First-principles data

Within DFT (LDA), tetragonal Ti₃MnFe₂ (P4/mmm) is found to have a total magnetic moment per atom of 0.0 μB/atom.
hexagonal CePdBi (P6₃/mmc) (on the lattice of CePdSb) was studied in HISS, where its total magnetic moment per atom equals 0.3 μB/atom.
hexagonal CsNdS₂ (P6₃/mmc) (+1.5% biaxial strain in the (0001) plane) was studied in PBEsol+SOC, where its total magnetic moment per atom equals 0.7 μB/atom.
tetragonal TiCo₂Pt (P4/mmm) (-2.25% biaxial strain in the (001) plane) was studied in mBEEF (remark: doubtful), where its total magnetic moment per atom equals 0.5 μB/atom.